We ran PET-MAD-S 1.6+D3(BJ) (machine-learned potential) on SrCaIn2Al2Te4Se4 (P2) and found that its bulk modulus B is 29 GPa.
We ran DFT-HSE06 on the (101̄1) surface plane of Zr₃O₂ (#167) (t_film = 11.5 Å) and found that its work function Φ is 2.8 eV.
We ran DFT-PBEsol on Sc₃SbSe₂ (#15) (remark: without LO-TO splitting) and found that its highest Γ-point phonon frequency is 256 1/cm.
We ran r²SCAN+SOC on HfAuAg (P4/mmm) (remark: doubtful: it includes the strain energy of another functional's geometry) and found that its enthalpy of formation is -0.3 eV atom⁻¹.
We ran DFT-r2SCAN on Os_Fe in CrFe₂AlC (#123) (1-in-12 replacement) and found that its density of electronic states g(E) within roughly 0.4 eV on either side of the Fermi level is 0.660 states/eV per atom, its spin polarization near the Fermi level is -32.52 %, its net magnetic moment of the simulation cell (spin only) is 33.45 μB and its highest spin magnetic moment among all atomic sites is 2.330 μB.
When the (100) surface plane of Nb₂Co₂In (#127) (t_film = 3.5 Å) is calculated with DFT-PBEsol, the net magnetic moment μ is 0.3 μB/atom.
We ran DFT-HSE06 on Ag₂HgSiS₂Se₂ (#5) and found that its calculated largest eigenvalue gap in the neighborhood of the Fermi level is 1.298 eV and its calculated energy gap between occupied and unoccupied states is 1.298 eV.
We ran DFT (LDA) on Ge_In in ordered In₀.₂₅Al₀.₇₅P₀.₇₅Sb₀.₂₅ (#25) (1-in-4 replacement) and found that its calculated largest eigenvalue gap in the neighborhood of the Fermi level is 0.391 eV and its calculated energy gap between occupied and unoccupied states is 0.000 eV.